Relaxed structures from a DFT study of Ga on Zr's site next to Sc on Zr's site in ZrO2 (P21/c)

They can include metastable forms, forms that only their symmetry keeps from distorting, and reference structures, such as a clean host or a free molecule. Many lattices were held, and may come from another functional. Learned potentials proposed many of the starting structures, and made any amorphous part.

A supercell with the defect (1 Ga, 96 O, 1 Sc and 46 Zr atoms, charge -1, net moment 1 μB), relaxed in HSE06:
144
Lattice="-4.2917 -10.4497 -5.2508 4.2917 -10.4497 5.2508 -11.1685 5.2249 5.2802" pbc="T T T"
Zr -3.397 -10.281 -3.758
O -4.947 -9.118 -2.774
O -4.491 -6.574 -2.49
O -4.522 -11.794 -2.426
O -2.59 -4.27 -1.865
O -2.603 -14.777 -1.826
O -7.769 -9.553 -1.836
O -2.622 -9.564 -1.838
Zr -6.065 -10.665 -1.506
Zr -6.043 -5.435 -1.507
Zr -3.804 -13.293 -1.069
Zr -8.955 -8.059 -1.084
Zr -3.805 -8.07 -1.11
O -2.102 -17.39 -0.784
O -7.262 -12.157 -0.781
O -2.105 -12.166 -0.772
O -12.411 -6.926 -0.756
O -7.25 -6.939 -0.773
O -2.109 -6.931 -0.788
O -0.214 -19.78 -0.211
O -5.38 -14.408 -0.107
O -0.215 -14.417 -0.123
O -10.517 -9.177 -0.11
O -5.375 -9.178 -0.128
O -0.236 -9.18 -0.129
O -10.539 -3.96 -0.102
O -5.399 -3.956 -0.105
O -0.245 -3.962 -0.12
O -10.071 -6.497 0.144
O -4.916 -6.488 0.139
O -4.939 -11.72 0.165
O -3.047 -13.969 0.812
O -8.187 -8.741 0.805
O -3.046 -8.738 0.792
O -13.379 -3.524 0.812
O -8.205 -3.505 0.811
O -3.013 -3.496 0.757
Zr -1.347 -18.078 1.102
Zr -6.497 -12.845 1.122
Zr -1.325 -12.844 1.126
Zr -11.641 -7.623 1.122
Zr -6.481 -7.601 1.118
Zr -1.338 -7.611 1.106
Zr -11.665 -2.388 1.125
Zr -6.479 -2.388 1.102
Zr -1.29 -2.408 1.164
Zr -4.241 -15.461 1.545
Zr 0.905 -15.434 1.545
Zr -9.394 -10.23 1.544
Zr -4.242 -10.226 1.542
Zr 0.892 -10.236 1.524
Zr -9.4 -4.999 1.547
Zr -4.215 -4.956 1.504
Zr 0.925 -5.007 1.523
Zr -4.252 0.217 1.519
O -2.537 -16.596 1.848
O -2.552 -11.36 1.846
O -2.528 -6.118 1.842
O -7.692 -0.89 1.846
O -2.523 -0.897 1.795
O -7.692 -11.356 1.857
O -12.82 -6.131 1.874
O -7.688 -6.12 1.851
O -0.688 -14.36 2.494
O -5.811 -14.335 2.517
O -10.956 -9.11 2.526
O -5.81 -9.107 2.513
O -0.659 -9.105 2.504
O -10.966 -3.875 2.526
O -5.798 -3.874 2.513
O -0.632 -3.888 2.525
O -5.808 1.347 2.51
O -0.222 -11.789 2.73
O -5.362 -17.018 2.767
O -10.505 -11.789 2.774
O -5.366 -11.795 2.781
O -10.497 -6.567 2.775
O -5.362 -6.566 2.78
O -0.204 -6.569 2.762
O -10.527 -1.325 2.777
O -5.358 -1.336 2.757
O -8.618 -14.756 3.419
O -3.487 -14.789 3.436
O -8.626 -9.55 3.433
O -3.475 -9.545 3.425
O 1.681 -9.53 3.396
O -8.63 -4.319 3.432
O -3.458 -4.3 3.406
O -8.635 0.921 3.431
Zr -6.923 -15.9 3.748
Zr -1.755 -10.687 3.731
Zr -1.77 -5.454 3.739
Zr -6.922 -5.446 3.745
Zr -6.941 -0.203 3.732
Zr -12.064 -10.682 3.762
Zr -6.928 -10.681 3.759
Zr -12.081 -5.453 3.753
Zr -12.103 -0.199 3.754
Zr 0.49 -8.072 4.148
Zr -9.85 -13.317 4.177
Zr -4.677 -13.287 4.173
Sc 0.428 -13.298 4.155
Zr -9.82 -8.059 4.174
Zr -4.683 -8.068 4.169
Zr -9.84 -2.828 4.172
Zr -4.68 -2.833 4.16
Zr -9.871 2.451 4.2
O 2.286 -11.982 4.44
O -8.132 -12.167 4.491
O -2.972 -12.165 4.471
O -8.114 -6.933 4.484
O -2.978 -6.926 4.478
O -8.131 -1.7 4.472
O -6.239 -9.188 5.149
O -1.091 -9.175 5.13
O -6.24 -3.958 5.134
O -10.949 -11.754 5.41
O -5.799 -11.727 5.406
O -0.637 -11.702 5.379
O -10.939 -6.502 5.396
O -5.793 -6.503 5.435
O -0.641 -6.493 5.391
O -10.942 -1.271 5.412
O -5.793 -1.267 5.387
O -10.813 3.766 5.606
O -3.903 -8.739 6.05
O 1.235 -8.734 6.043
O -9.072 -3.503 6.05
O -3.912 -3.52 6.046
O -9.059 -8.727 6.058
O -9.02 1.661 6.056
Zr -7.377 -7.58 6.414
Zr -2.201 -7.616 6.363
Zr -7.363 -2.38 6.358
Zr -5.112 -10.213 6.809
Zr -5.118 -5.007 6.81
O -8.565 -11.35 7.115
O -8.554 -6.084 7.102
O -3.415 -6.14 7.117
O -8.554 -0.913 7.127
O -6.691 -3.849 7.746
O -6.667 -9.059 7.783
O -6.292 -6.472 8.121
Ga -7.803 -5.21 8.776
